Computed values

crystal & symmetry & case & method & remark & result & experiment \\
\hline
γ0-Li2ZnSiO4 & - & 300 K & r²SCAN & - & intragranular κ_lat along the a axis (grain size 100 nm) 5.5 W/m·K; single-grain lattice thermal conductivity κl (b axis, 100 nm grain) 4.7 W/m·K; lattice thermal conductivity κL of an individual 100 nm crystallite along the c axis 5.3 W/m·K & - \\
CuBr-IV & - & - & r2SCAN and r2SCAN+rVV10 & - & highest infrared-active longitudinal optical mode frequency 186 cm-1 & CuBr (zinc blende, F-43m): zone-centre LO phonon = 169 cm⁻¹ (190 K, Raman) \\
Ni5O8 & C2/m, monoclinic & 600 K & r2SCAN+U & - & ω at 50% κph accumulation (100 nm grains) 117 cm-1; ω at 90% κph accumulation (100 nm grains) 279 cm-1 & - \\
YBiO4 & P2/c & - & r²SCAN & - & F_vib including zero-point energy at 50 K 60 meV/atom; F_vib including zero-point energy at 100 K 58 meV/atom; F_vib including zero-point energy at 200 K 48 meV/atom; F_vib including zero-point energy at 298 K 30 meV/atom; F_vib including zero-point energy at 600 K -63 meV/atom; F_vib including zero-point energy at 1000 K -243 meV/atom & - \\
Nd3FeO6 & Cmc2_1, orthorhombic & - & r2SCAN+U and HSE06 & - & highest infrared-active longitudinal optical mode frequency 657 cm-1 & - \\
Zr3GeO8 & I-42m, tetragonal & - & r²SCAN & - & NLO coefficient d_powder 3.25 pm/V; largest nonlinear optical coefficient d with fundamental and second harmonic polarised in the same direction 4.44 pm/V; Miller's rule coefficient Δ 0.060 pm/V & - \\
PbB4O7 & Pmn2_1, orthorhombic & - & r²SCAN & without LO-TO splitting & highest optical phonon frequency at Γ 1332 cm-1 & - \\
Ba2TiSi2O8 & P4bm & holes & HSE06 + SOC & - & maximum PF/τ at 300 K 19 ×10¹⁰ W/(m K² s); maximum PF/τ at 600 K 21 ×10¹⁰ W/(m K² s); maximum PF/τ at 900 K 21 ×10¹⁰ W/(m K² s) & - \\